DFT results

* Ga2AlP3 (space group P3m1): PBEsol (remark: without LO-TO splitting) highest zone-center phonon 439 cm⁻¹